We ran DFT (r2SCAN) on calcite-type aluminum orthoborate (at 300 K) and found that its upper cut-off frequency enclosing 50% of the integrated spectral thermal conductivity κ(ω) is 211 cm-1 and its upper cut-off frequency enclosing 90% of the integrated spectral thermal conductivity κ(ω) is 376 cm-1.

When Ta4Rh5Sb5 in I-4 (at 600 K) is calculated with DFT (r2SCAN), the upper cut-off frequency enclosing 50% of the integrated spectral thermal conductivity κ(ω) is 45 cm-1 and the upper cut-off frequency enclosing 90% of the integrated spectral thermal conductivity κ(ω) is 107 cm-1.

We ran r²SCAN+rVV10 on CrSb2S6 in C2/m (at 600 K) and found that its upper cut-off frequency enclosing 50% of the integrated spectral thermal conductivity κ(ω) is 46 cm-1 and its upper cut-off frequency enclosing 90% of the integrated spectral thermal conductivity κ(ω) is 119 cm-1.

When Ca3Al2N4 in C2/c (at 300 K) is calculated with DFT (r2SCAN), the upper cut-off frequency enclosing 50% of the integrated spectral thermal conductivity κ(ω) is 84 cm-1 and the upper cut-off frequency enclosing 90% of the integrated spectral thermal conductivity κ(ω) is 273 cm-1.

When K2ZnTe2 in Ibam (at 300 K) is calculated with r²SCAN+rVV10, the upper cut-off frequency enclosing 50% of the integrated spectral thermal conductivity κ(ω) is 26 cm-1 and the upper cut-off frequency enclosing 90% of the integrated spectral thermal conductivity κ(ω) is 74 cm-1.

We ran DFT (r2SCAN) on LaEr3S6 in P21/m (at 300 K) and found that its upper cut-off frequency enclosing 50% of the integrated spectral thermal conductivity κ(ω) is 42 cm-1 and its upper cut-off frequency enclosing 90% of the integrated spectral thermal conductivity κ(ω) is 102 cm-1.

When Sr3FeScO6 in R-3c (at 300 K) is calculated with r²SCAN+U, the upper cut-off frequency enclosing 50% of the integrated spectral thermal conductivity κ(ω) is 81 cm-1 and the upper cut-off frequency enclosing 90% of the integrated spectral thermal conductivity κ(ω) is 308 cm-1.

We ran r²SCAN+rVV10 on Ho2CdS4 in Fd-3m (at 600 K) and found that its upper cut-off frequency enclosing 50% of the integrated spectral thermal conductivity κ(ω) is 27 cm-1 and its upper cut-off frequency enclosing 90% of the integrated spectral thermal conductivity κ(ω) is 97 cm-1.

We ran DFT (r2SCAN) on La2MgGeO6 in R-3 (at 600 K) and found that its upper cut-off frequency enclosing 50% of the integrated spectral thermal conductivity κ(ω) is 98 cm-1 and its upper cut-off frequency enclosing 90% of the integrated spectral thermal conductivity κ(ω) is 524 cm-1.

We ran r²SCAN+U on WMoF6 in R-3 (at 300 K) and found that its upper cut-off frequency enclosing 50% of the integrated spectral thermal conductivity κ(ω) is 51 cm-1 and its upper cut-off frequency enclosing 90% of the integrated spectral thermal conductivity κ(ω) is 132 cm-1.

We ran DFT (r2SCAN) on Ba2RhNbO6 in Fm-3m (at 300 K) and found that its upper cut-off frequency enclosing 50% of the integrated spectral thermal conductivity κ(ω) is 80 cm-1 and its upper cut-off frequency enclosing 90% of the integrated spectral thermal conductivity κ(ω) is 260 cm-1.

When Ta5N6 in P6_3/mcm (at 600 K) is calculated with DFT (r2SCAN), the upper cut-off frequency enclosing 50% of the integrated spectral thermal conductivity κ(ω) is 115 cm-1 and the upper cut-off frequency enclosing 90% of the integrated spectral thermal conductivity κ(ω) is 194 cm-1.